{"compound": "theta-Al2O3", "space_group": "C2/m", "system": "Mg on Al's site next to interstitial H, charge -1, spin 1/2, on the Al site with 6 O at a mean 1.93 Å, about C1 symmetry, nucleus: Al with 4 O at 1.77 to 1.79 Å and 1 H at 1.99 Å, 1.99 Å from the atom with the most spin", "method": "hybrid DFT (HSE06)", "remark": "this charge is never the stable one; the isotropic part lacks core polarization", "²⁷Al principal hyperfine constant Aii (smallest in magnitude) [MHz]": 11.0, "principal ²⁷Al hyperfine coupling of second-largest magnitude [MHz]": 11.1, "largest-magnitude principal value of the ²⁷Al hyperfine tensor [MHz]": 36.5}
{"compound": "2H-AlN", "system": "cadmium on the aluminum site (Cd_Al), charge +1, spin 1, about C1 symmetry, nucleus: Al with 4 N at 1.87 to 1.89 Å, 1.89 Å from the atom with the most spin, the lower in isotropic coupling's size of 2 such", "method": "hybrid DFT (HSE06)", "remark": "the isotropic part lacks core polarization", "²⁷Al principal hyperfine constant Aii (smallest in magnitude) [MHz]": -10.4, "principal ²⁷Al hyperfine coupling of second-largest magnitude [MHz]": -11.2, "largest-magnitude principal value of the ²⁷Al hyperfine tensor [MHz]": -11.3}